1. BiRh$_{4}$Nb$_{4}$Sb$_{3}$ in P$\bar{4}$3m, no. 215: PET-OMat-S (machine-learned potential) formation energy from the elements -0.25 eV per atom
2. tetragonal Rb₄OBrI in I4mm: PBEsol formation energy from the elements -1.44 eV per atom
3. AlPd$_{3}$Pt$_{4}$ in I4/mmm, no. 139: BEEF-vdW formation energy from the elements -0.35 eV per atom
4. Ta$_{2}$GeP in Pc, no. 7: OFR2 formation energy from the elements -0.48 eV per atom